[harmonic transition-state theory on rev-vdW-DF2] reaction Ni(iPr-amd)2* → Ni(iPr-amd)* + iPr-amd* on Ni/Si-terminated NiSi(111) precovered with 3.9 Cl per nm², 1.54 nm² cell, iPr-amd: N,N'-diisopropylacetamidinate (remark: this method missed its lab check on clean surfaces' barriers; the saddle has no imaginary mode on a rigid slab; the layer rearranges into a higher form than its reference, and a lower one may exist; the search may have missed a lower arrangement of the layer; may be too fast, as any rise to the separated fragments isn't counted): log10 of the unblocked reaction probability per gas-surface encounter at 300 °C (no blocking by the layer) = 0.0